## NbF2Cl2 (P2/c), at 4.5 GPa
PBEsol+DMFT results
largest lasting magnetic moment of any d shell in the paramagnetic regime: 0.921 Bohr magnetons
instantaneous d-shell moment (maximum over sites): 1.501 Bohr magnetons

## HfSn3S6Se2 (R-3m)
SCAN results
remark: doubtful: it includes the strain energy of another functional's geometry
E_f: -0.71 eV/atom

## Zr2ScAl9 (P-3m1)
GGA-PBEsol results
longitudinal sound velocity v_l (polycrystalline): 7.117 km s⁻¹
polycrystalline transverse sound velocity: 4.226 km s⁻¹
Debye temperature Θ_D from the average sound velocity: 543.0 K

## Ti6O (P-31m), +1% biaxial strain in the (11-20) plane
HSE results
remark: without LO-TO splitting
highest optical phonon frequency at Γ: 502 1/cm

## Cd3ZnO4 (P-43m), -0.5% biaxial strain in the (110) plane
GGA-PBEsol results
lowest zone-center optical phonon frequency (negative if imaginary): 71.53 1/cm

## löllingite (FeAs2), at 4 GPa
GGA-PBEsol results
G_VRH: 130.2 GPa
E_VRH: 314.1 GPa
ν_H: 0.206
longitudinal sound velocity v_l (polycrystalline): 6.662 km s⁻¹
polycrystalline transverse sound velocity: 4.052 km s⁻¹

## MgCdHgZnO4 (Cm)
GGA-PBEsol results
G_VRH: 22.69 GPa
E_VRH: 63.74 GPa
maximum zone-centre phonon frequency ω_max of the modelled cell: 527.5 1/cm
formation energy referenced to the Cm phases of MgCd2ZnO4 and MgHg2ZnO4: -1.291 meV per atom
ν_H: 0.405
longitudinal sound velocity v_l (polycrystalline): 4.525 km s⁻¹

## YOsGe3 (I4mm)
HSE results
density of states within about 0.2 eV of the Fermi energy: 0.291 states/eV per atom

## Si3GeO8 (P1)
r²SCAN results
E_f: -2.68 eV/atom

## Hf3Ru2Cu (P4/mmm)
r²SCAN results
mean atomic volume: 16.8 Å3/atom

## Ag2CdZrS4 (I-42m), -0.5% biaxial strain in the (100) plane
PET-MAD-S 1.6 (machine-learned potential) results
lowest zone-center optical phonon frequency (negative if imaginary): 37.57 1/cm

## B2 CoZr (Pm-3m)
PBEsol+DMFT results
remark: not the ground state
largest lasting magnetic moment of any d shell in the paramagnetic regime: 0.570 Bohr magnetons
instantaneous d-shell moment (maximum over sites): 1.525 Bohr magnetons
quasiparticle mass enhancement factor m*/m_b: 1.825

## Sc2CuAgSn2S6 (Cm), +1% uniaxial strain along [100]
HSE results
calculated minimum direct band gap: 2.158 eV

## MoB2 (I41/amd)
vdW-DF3-opt2 results
E_f: -0.30 eV/atom
lab value: MoB2 (hexagonal, P6/mmm): formation enthalpy = -96.2 kJ/mol (298 K)

## Mo5As2P3 (P-6m2)
GGA-PBEsol results
incompressibility: 223 GPa

## SrCuBiF (P4/nmm)
GGA-PBEsol results
mean atomic volume: 21.2 Å3/atom

## SnGeO2 (P4/nmm), -1% uniaxial strain along [100]
r2SCAN+rVV10 results
lowest zone-center optical phonon frequency (negative if imaginary): -58.04 1/cm

## Be2ZnSSe2 (Cmc21)
GGA-PBEsol results
ε(0): 8.4

## YTi2N3 (I4/mmm), at 4.5 GPa
rMS-RPBEl results
density of states within about 0.2 eV of the Fermi energy: 0.391 states/eV per atom

## Ca2ZnO3 (P-3m1)
AK13 results
average electron effective mass: 0.59 m_e

## Zr2InAl (P4/mmm)
GGA-PBEsol results
mean atomic volume: 20.0 Å3/atom

## Ba3FeBi2O9 (P-3m1), at 3 GPa
GGA-PBEsol results
net spin moment: 0.23 μB/atom

## Pb2OFBr (Cmme)
HSEsol results
calculated energy gap: 3.05 eV

## TiNbGaC (P63mc)
r²SCAN results
basal-plane resistivity due to electron-phonon scattering at 300 K: 23.62 μΩ-cm
phonon-limited resistivity along the c axis at 300 K: 21.17 μΩ-cm
EPC constant λ: 0.231
300 K electron mean free path: 10.11 nm